Calculated properties

Formula  System  Method  Remark  Standard Gibbs free energy change at 25 °C [kJ/mol]
aqueous conversion of [TaO(C3H2O4)(OH)3]²⁻ (distorted octahedral, singlet, ligand bound by 2 carboxyl O) to [Ta(C3H2O4)(OH)5]²⁻ (octahedral, singlet, ligand bound by 1 carboxyl O)  balanced by liquid water; ligand, in any protonation state: malonate  r2SCAN-D4/SMD//B3LYP-D4 with no outer waters  not checked against measurements  22.1
the aqueous conversion of [Hf(C2H3O2)2(H2O)4]²⁺ (dodecahedral, singlet, ligand bound by 4 carboxyl O) to [Hf(C2H3O2)2(H2O)6]²⁺ (dodecahedral, singlet, ligand bound by 2 carboxyl O)  balanced by liquid water; ligand, in any protonation state: acetate  ωB97M-V/SMD//B3LYP-D4 with no outer waters  not checked against measurements  31.1
aqueous conversion of [Ca(C2H7O7P2)(H2O)5]⁺ (distorted pentagonal bipyramidal, singlet, ligand bound by 2 phosphoryl O, protonated at alcohol O and phosphoryl O ×3) to [Ca(C2H7O7P2)(H2O)6]⁺ (capped trigonal prismatic, singlet, ligand bound by 1 phosphoryl O, protonated at alcohol O and phosphoryl O ×3)  balanced by liquid water; ligand, in any protonation state: 1-hydroxyethane-1,1-diphosphonate  PBE0-D3(BJ)/SMD//B3LYP-D4 with no outer waters  not checked against measurements  7.8
aqueous conversion of [Cu(C2H4NO2)(H2O)] (distorted T-shaped, singlet, ligand bound by 1 O on N and 1 carbonyl O, protonated at amide N) to [Cu(C2H4NO2)(H2O)2] (T-shaped, singlet, ligand bound by 1 amide N, protonated at O on N)  balanced by liquid water; ligand, in any protonation state: acetohydroxamate  r2SCAN-D4/SMD//B3LYP-D4 with no outer waters  not checked against measurements  11.8
aqueous conversion of [Ba(C6H5O7)(H2O)5]⁻ (distorted dodecahedral, singlet, ligand bound by 1 alcohol OH and 2 carboxyl O, protonated at coordinated alcohol O) to [Ba(C6H5O7)(H2O)4]⁻ (capped trigonal prismatic, singlet, ligand bound by 1 alcohol OH and 2 carboxyl O, protonated at coordinated alcohol O)  balanced by liquid water; ligand, in any protonation state: citrate  r2SCAN-D4/SMD//B3LYP-D4 with no outer waters  not checked against measurements  8.8
aqueous conversion of [Hg(C2O4)2(H2O)3]²⁻ (octahedral, singlet, ligand bound by 3 carboxyl O) to [Hg(C2O4)2(H2O)]²⁻ (trigonal bipyramidal, singlet, ligand bound by 4 carboxyl O)  balanced by liquid water; ligand, in any protonation state: oxalate  ωB97M-V/SMD//B3LYP-D4 with 12 explicit outer waters and a learned potential's vibrations  not checked against measurements; unsure by about 10 kJ/mol  16.0
aqueous conversion of [Ca(C2H4NO2)(OH)(H2O)5] (capped trigonal prismatic, singlet, ligand bound by 1 carboxyl O) to [Ca(C2H4NO2)(OH)(H2O)4] (capped trigonal prismatic, singlet, ligand bound by 1 amine N and 1 carboxyl O)  balanced by liquid water; ligand, in any protonation state: glycinate  LC-ωPBE-D3(BJ)/SMD//B3LYP-D4 with no outer waters  not checked against measurements  -9.8
aqueous conversion of [Bi(C2H7NO)(OH)(H2O)3]²⁺ (pentagonal pyramidal, singlet, ligand bound by 1 alcohol OH and 1 amine N, protonated at coordinated alcohol O) to [Bi(C2H6NO)(H2O)4]²⁺ (pentagonal pyramidal, singlet, ligand bound by 1 alcohol O and 1 amine N)  balanced by liquid water; ligand, in any protonation state: ethanolamine  ωB97M-V/SMD//B3LYP-D4 with no outer waters  not checked against measurements  1.4